Simulation summary

DFT-HSE06 run on low quartz (SiO₂), vacant O site paired with Si-site C, net spin 0 μB at charge -2 and 1 μB at charge -3, in a metastable form at charge -2 (remark: it has rearranged away from the named sites; an unsure charge correction; one vibration describes it poorly; from an extrapolated curve; such values missed their lab check) finished: Huang Rhys factor (charge -3, from the geometry of charge -2) = 190
transition-state theory with Eckart tunneling on r2SCAN-D4//ωB97X-D3(BJ) run on gas-phase formation of HfBrCl₃ and HCl from HfCl₄ and HBr by protonolysis (remark: the same calculation in ωB97M-V missed its lab check on rates) finished: log10 of the rate constant in cm³ molecule⁻¹ s⁻¹ (100 °C, high-pressure limit) = -14.5, log10 of the rate constant in cm³ molecule⁻¹ s⁻¹ (200 °C, high-pressure limit) = -14.1, log10 of the rate constant in cm³ molecule⁻¹ s⁻¹ (300 °C, high-pressure limit) = -13.8, log10 of the rate constant in cm³ molecule⁻¹ s⁻¹ (400 °C, high-pressure limit) = -13.6
r2SCAN+rVV10 run on hydroxylated (1̄11)-oriented monoclinic HfO₂ surface with 2.3 × 10¹⁴ terminal and 2.3 × 10¹⁴ bridging OH per cm², band of the antisymmetric Hf-O stretch of O bonded to three Hf (mixed with the antisymmetric Hf-O stretch of O bonded to two Hf; skeletal bend at Hf bonded to seven O; one mode per cell) at the reacting site after the step (O)2HfCl2* + H2O → (O)2HfCl(OH)* + HCl (earlier: HfCl4 binds at O-H and loses Cl as HCl, then the grafted group loses Cl as HCl to another O-H), 1.3 nm² cell (remark: the product may have lower forms) finished: mean length of the stretching bonds = 1.951 Å, Cartesian force constant between the bond's two atoms (along the bond) = 19.3 eV/Å², share of the named motion in the band = 37 %
LAK on r2SCAN geometries run on Zn2SnO4 (P4122) with In on 3.12% of the Zn sites (7.7×10²⁰ cm⁻³), periodic array of neutral dopants, site beside 6 O, at the undoped r2SCAN lattice, site symmetry 2, no spin-orbit coupling (remark: the same calculation in HSE06 missed its lab check; another form is close in energy, and other methods may prefer it) finished: Fermi level above the valence band edge = 3.169 eV, rise of the absorption edge = 0.899 eV, optical effective mass of the electrons = 0.399 m_e, unscreened plasma energy = 1.63 eV
binary-encounter-Bethe (BEB) theory on G0W0 levels//ωB97X-D3(BJ) run on gaseous NbI4, name: niobium tetraiodide (remark: not checked against measurements) finished: total electron-impact ionization cross section at 8 eV = 0.0701 Å², total electron-impact ionization cross section at 10 eV = 0.544 Å², total electron-impact ionization cross section at 12 eV = 3.30 Å², total electron-impact ionization cross section at 15 eV = 9.08 Å², total electron-impact ionization cross section at 20 eV = 16.0 Å², total electron-impact ionization cross section at 30 eV = 23.7 Å²
rev-vdW-DF2 run on a bilayer of ZrSSe (Se-Zr-S from the bottom) on ZrSe2 sliding from AbC AcB to AbC BaC stacking, sites lettered from the bottom, anions in capitals, strained to a common lattice (remark: not checked against measurements) finished: lattice constant = 3.740 Å, change in the electrostatic potential step (vacuum above minus below) = -185.5 mV, switchable 2D polarization (half the magnitude of the change in the vertical dipole per area) = 0.821 pC/m
optB86b-vdW on r2SCAN geometries run on Ti2AlN in P63/mmc, V migration by the interstitial mechanism (remark: not checked against measurements) finished: migration barrier (within the (001) plane) = 0.39 eV, upper bound on the migration barrier (in all three dimensions) = 5.24 eV, solution energy at the highest saddle (against bulk V) = 3.56 eV
PBE0-D3(BJ) on r2SCAN+rVV10 geometries run on amorphous SiO_x (x = 1.75) in a supercell of composition Si₄₀O₇₀, reaction Si-O + HCl → Si-Cl + H-O of one molecule with one Si-O bond, at one 1.65 Å bond picked for a low transition state, with the attacked Si bonded to 3 O and 1 Si, and the leaving O to 2 Si at an angle of 135° to the bond (remark: barely checked against measurements; the glass is a bond-switching model; probably about 0.2 eV too low, to judge by coupled cluster on molecules) finished: transition-state energy (relative to the free gas and the empty glass) = 0.28 eV, activation barrier (from the molecule's lowest state beside the bond) = 0.58 eV
r2SCAN+rVV10 run on pristine W(110) slab, band of the skeletal bend at CH bonded to two C and Ru (mixed with the bend of CH bonded to two C and Ru; skeletal bend at Ru bonded to five C and four W; the higher in wavenumber of 2 such; 2 modes per cell) at the reacting site after the step RuCp2 → Ru(C5H5)* + C5H5*, 1.1 nm² cell (remark: such values missed their lab check in r2SCAN+rVV10; the product may have lower forms) finished: harmonic wavenumber (intensity-weighted mean) = 839 cm-1
RPBE//rev-vdW-DF2 run on SiH₂I₂* → SiH₂I* + I* on Si-terminated IrSi(011) (b < a < c) with 5.1 F nm⁻² preadsorbed, 1.57 nm² cell (remark: the clean surface's value is doubtful) finished: energy of the transition state less that on the clean surface, both relative to the gas = 1.00 eV
PBEsol ΔSCF on r2SCAN+rVV10 geometries run on β-Si3N4(0001) with 6.0 NH2 and 6.0 NH per nm², N atom (in a molecule with no bond to the surface; bonded to 2 C and Hf; accepting an H bond from N; one of 4 alike) of intact adsorbed Hf(NMe2)4, coverage 0.67 per nm² (remark: its lab check passed, but had no case like this) finished: core-level N 1s binding energy (from the vacuum level of the adsorbate-free surface, calibrated to one measured line) = 402.41 eV, core-level N 1s binding-energy shift (relative to the substrate's own line) = 1.86 eV
DFT-PBEsol run on polar orthorhombic (Pca21) ZrO2 with Er on 6.25% of the cation sites and compensating vacancies on 1.56% of the O sites, (111) film at +2% biaxial strain, one quasi-random Zr30Er2O63 cell, uniform polarization reversal through the tetragonal structure (remark: not checked against measurements) finished: switching barrier = 21.0 meV per formula unit, energy of the reversed state relative to the start, with the dopants left in place = 9.3 meV per formula unit, spontaneous polarization (half the charge switched along c) = 43.2 μC/cm²